Computed values

According to r2SCAN with semicore states, an In atom (bonded to 6 O at 2.06 to 2.42 Å) in low-density amorphous InGaZnO4 (5.53 g/cm³) (quenched structure 7, no defects) (remark: such values missed their lab check, which had only other elements; a learned potential made the glass) has a QCC C_Q for In-115 of -249 MHz.
At the HSE06 on r2SCAN geometries level, an In atom (bonded to 4 O; 3.70 Å from the defect) at an O vacancy holding one H (charge +1; as H on metal; the missing O was bonded to 1 In, 1 Ga and 1 Zn; nearest metals Ga at 1.8 Å, In at 2.0 Å, Zn at 2.8 Å, In at 3.4 Å and Zn at 3.7 Å) in amorphous 5:1:6 indium-gallium-zinc oxide (remark: such values missed their lab check, which had only other elements; a learned potential made the glass; the sign means little, as η is near 1) shows a QCC C_Q for In-115 of -191 MHz.
At the HSE06 on r2SCAN geometries level, an In atom (bonded to 6 O at 2.11 to 2.23 Å) in amorphous In-Ga-Zn oxide (In:Ga:Zn = 4:2:3) (defect-free, quenched sample 6) (remark: such values missed their lab check, which had only other elements; a learned potential made the glass) shows a QCC C_Q for In-115 of -117 MHz.
According to r2SCAN, an In atom (bonded to 6 O; 2.65 Å from the defect) at an O vacancy holding one H (charge +1; as H on metal; the missing O was bonded to 1 In and 2 Ga; nearest metals Ga at 2.1 Å, Ga at 2.4 Å, In at 2.7 Å, Zn at 3.2 Å and Zn at 3.2 Å) in amorphous 2:1:2 indium-gallium-zinc oxide (remark: such values missed their lab check, which had only other elements; a learned potential made the glass) has a QCC C_Q for In-115 of -262 MHz and a ηQ of 0.59.
According to HSE06 on r2SCAN geometries, an In atom (bonded to 5 O; 3.68 Å from the defect) at interstitial H (charge -1; as H on metal; nearest metals In at 1.8 Å, In at 2.0 Å, Ga at 3.2 Å, In at 3.3 Å and Zn at 3.5 Å) in amorphous In-Ga-Zn oxide (In:Ga:Zn = 10:1:1) (remark: such values missed their lab check, which had only other elements; a learned potential made the glass; usually not the lowest form at this charge) has a QCC C_Q for In-115 of -174 MHz.
According to r2SCAN, an In atom (bonded to 6 O at 2.03 to 2.41 Å) in amorphous In-Ga oxide (In:Ga = 1:1) (defect-free, quenched sample 4) (remark: such values missed their lab check, which had only other elements; a learned potential made the glass) has a QCC C_Q for In-115 of -394 MHz and a ηQ of 0.56.
At the HSE06 on r2SCAN geometries level, an In atom (bonded to 5 O; 2.59 Å from the defect) at interstitial H (charge +1; as a hydroxyl; nearest metals Zn at 2.6 Å, In at 2.6 Å, In at 2.6 Å, Zn at 3.0 Å and Ga at 3.0 Å) in amorphous In-Ga-Zn oxide (In:Ga:Zn = 2:1:1) (remark: such values missed their lab check, which had only other elements; a learned potential made the glass; the sign means little, as η is near 1) shows a QCC C_Q for In-115 of -138 MHz.
At the LAK on r2SCAN geometries level, an In atom (bonded to 5 O; 3.73 Å from the defect) at interstitial H (charge +1; as a hydroxyl; nearest metals In at 2.5 Å, In at 2.7 Å, In at 2.8 Å, In at 2.8 Å and In at 2.9 Å) in amorphous ternary oxide containing indium and zinc in a mole ratio of 5 to 1 (remark: such values missed their lab check, which had only other elements; a learned potential made the glass) shows a QCC C_Q for In-115 of 293 MHz.
According to HSE06 on r2SCAN geometries, an In atom (bonded to 5 O; 2.24 Å from the defect) at an O vacancy (charge +2; the missing O was bonded to 2 In and 2 Zn; nearest metals In at 2.2 Å, In at 2.3 Å, Zn at 2.4 Å, Zn at 2.8 Å and Zn at 3.0 Å) in amorphous In-Ga-Zn oxide (In:Ga:Zn = 3:1:1) (remark: such values missed their lab check, which had only other elements; a learned potential made the glass; the sign means little, as η is near 1) has a QCC C_Q for In-115 of -408 MHz.
At the LAK on r2SCAN geometries level, an In atom (bonded to 6 O; 3.01 Å from the defect) at an O vacancy holding one H (charge +1; as H on metal; the missing O was bonded to 3 In and 1 Zn; nearest metals Zn at 1.6 Å, In at 2.1 Å, In at 2.6 Å, Zn at 3.0 Å and In at 3.0 Å) in amorphous 5:1:3 indium-gallium-zinc oxide (remark: such values missed their lab check, which had only other elements; a learned potential made the glass) shows a QCC C_Q for In-115 of 187 MHz.
At the LAK on r2SCAN geometries level, an In atom (bonded to 5 O; 3.45 Å from the defect) at an O vacancy (charge +2; the missing O was bonded to 1 In and 2 Ga; nearest metals Ga at 2.2 Å, In at 2.6 Å, Ga at 3.0 Å, Zn at 3.4 Å and In at 3.5 Å) in amorphous 1:3:2 indium-gallium-zinc oxide (remark: such values missed their lab check, which had only other elements; a learned potential made the glass; includes a lasting rearrangement of the glass) shows a QCC C_Q for In-115 of 236 MHz.
According to r2SCAN, an In atom (bonded to 6 O at 2.06 to 2.41 Å) in amorphous In-Ga-Zn oxide (In:Ga:Zn = 4:1:1) (defect-free, quenched sample 1) (remark: such values missed their lab check, which had only other elements; a learned potential made the glass) has a QCC C_Q for In-115 of 317 MHz and a ηQ of 0.76.
According to HSE06 on r2SCAN geometries, an In atom (bonded to 5 O at 2.06 to 2.54 Å) in amorphous In-Zn oxide (In:Zn = 1:5) (defect-free, quenched sample 2) (remark: such values missed their lab check, which had only other elements; a learned potential made the glass) has a QCC C_Q for In-115 of 121 MHz.
At the HSE06 on r2SCAN geometries level, an In atom (bonded to 6 O; 3.56 Å from the defect) at interstitial H (charge -1; as a hydroxyl; nearest metals In at 2.3 Å, In at 2.6 Å, In at 2.7 Å, In at 2.8 Å and In at 3.0 Å) in In2O3 (amorphous) (remark: such values missed their lab check, which had only other elements; a learned potential made the glass; it may ionize in a larger cell; metals trap two of the electrons, and in HSE06 such forms are almost never as stable as charge +1; includes a lasting rearrangement of the glass) shows a QCC C_Q for In-115 of 331 MHz.
At the r2SCAN level, an In atom (bonded to 5 O; 3.85 Å from the defect) at an O vacancy holding one H (charge -1; as H on metal; the missing O was bonded to 4 In; nearest metals Ga at 1.6 Å, In at 2.2 Å, In at 2.3 Å, In at 2.6 Å and In at 3.7 Å) in amorphous In-Ga oxide (In:Ga = 3:1) (remark: such values missed their lab check, which had only other elements; a learned potential made the glass; it may ionize in a larger cell; metals trap two of the electrons, and in HSE06 such forms are almost never as stable as charge +1; the sign means little, as η is near 1) shows a QCC C_Q for In-115 of -232 MHz and a ηQ of 0.96.
At the r2SCAN level, an In atom (bonded to 5 O at 2.06 to 2.23 Å) in amorphous 2:2:1 indium-gallium-zinc oxide (quenched structure 3, no defects) (remark: such values missed their lab check, which had only other elements; a learned potential made the glass) shows a QCC C_Q for In-115 of 163 MHz and a ηQ of 0.89.